First-principles data

* a regular Si-O bond near the interface of SiO2 on Si0.5Ge0.5(001) strained to Si, 0.6 Å into the Si0.5Ge0.5 from interface 1, total charge 0, reaction: Si-O + NH3 → Si-NH2 + H-O: RPBE (remark: one path at one site in one model; the bonds that change differ from those named; not checked against measurements) EIS − E(site⁰) − E(NH3, gas) 1.15 eV, final-state energy relative to the isolated neutral site and gas-phase NH3 2.65 eV
* a regular Ga-O bond near the interface of amorphous SiO2 on β-Ga2O3(-201), 0.0 Å into the β-Ga2O3 from interface 1, total charge 0, reaction: Ga-O + NH3 → Ga-NH2 + H-O: DFT (r2SCAN) (remark: one path at one site in one model; not checked against measurements) EIS − E(site⁰) − E(NH3, gas) 0.27 eV, energy of the transition state with respect to the neutral site plus free NH3 1.01 eV, final-state energy relative to the isolated neutral site and gas-phase NH3 0.66 eV